Computed values

| compound | space group | case | method | remark | formation energy [eV] |
|---|---|---|---|---|---|
| SrNiCu₂ | R3m | neutral point defect V_Sr, 32-atom host supercell, chemical potentials taken from the elemental phases | BEEF-vdW | doubtful: it includes the strain energy of another functional's geometry | 2.4 |
| Sr₂Au₄Ge₃As | P4̄m2 | neutral point defect V_Ge (4-fold site), 30-atom host supercell, chemical potentials taken from the elemental phases | DFT (PBEsol) | - | 0.4 |
| HfZr₄Ag | P4/mmm | neutral point defect V_Hf, 24-atom host supercell, chemical potentials taken from the elemental phases | r2SCAN meta-GGA | - | 2.3 |
| neptunium diboride | P6/mmm | neutral point defect Hᵢ, boron-rich, 24 atoms/cell | MACE-MPA-0 (machine-learned potential) | doubtful | 0.3 |
| Ag₂HgGeS₂Te₂ | Fmm2 | neutral point defect V_Ge, 32-atom host supercell, chemical potentials taken from the elemental phases | DFT (PBEsol) | - | 1.9 |
| Lu4Ru7Ge6 | Im-3m | neutral Ru-on-Lu antisite, 34-atom cell, from the pure elements | r2SCAN+SOC | doubtful: it includes the strain energy of another functional's geometry | 3.1 |
| Fr₂KAgF₆ | Fm3̄m | neutral point defect Liᵢ, 30-atom host supercell, chemical potentials taken from the elemental phases | r2SCAN meta-GGA | - | -4.1 |
| ScMo2Al4 | I4/mmm | neutral C interstitial, 28-atom cell, from the pure elements | LAK | doubtful: it includes the strain energy of another functional's geometry | 1.6 |
| Rb₂Mn₃Se₄ | Ibam | neutral point defect V_Se, 36-atom host supercell, chemical potentials taken from the elemental phases | DFT (PBEsol) | not the ground state | 3.1 |
| HfRh₆Al₅ | C2/m | neutral point defect V_Al (site 2 of 3), 36-atom host supercell, chemical potentials taken from the elemental phases | DFT (PBEsol) | - | 2.5 |
| Y₂IrNi₃ | R3̄m | neutral point defect Ni_Y, 24-atom host supercell, chemical potentials taken from the elemental phases | HSE06 hybrid DFT | doubtful: it includes the strain energy of another functional's geometry | 1.5 |
| MgZn7S5Se3 | P3m1 | neutral Se vacancy (site 2 of 3), 48-atom cell, from the pure elements | r2SCAN meta-GGA | - | 3.7 |
| Hg₅ZnS₆ | P3m1 | neutral point defect Hgᵢ, 36-atom host supercell, chemical potentials taken from the elemental phases | AM05 | doubtful: it includes the strain energy of another functional's geometry | 1.3 |
| ZrGe₅N₈ | I4̄ | neutral point defect V_Ge (site 2 of 2), 28-atom host supercell, chemical potentials taken from the elemental phases | DFT (PBEsol) | doubtful: the cell, or its vacuum, may be too small for this result | 6.1 |
| LuH3 | P-3c1 | neutral H vacancy (next to 9 H and 3 Lu), 24-atom cell, H-rich | DFT-LDA | doubtful: it includes the strain energy of another functional's geometry | 1.4 |
| TiNb₃C₂N₂ | R3m | neutral point defect Hᵢ, 32-atom host supercell, chemical potentials taken from the elemental phases | PET-MAD-S 1.6 (machine-learned potential) | - | 1.6 |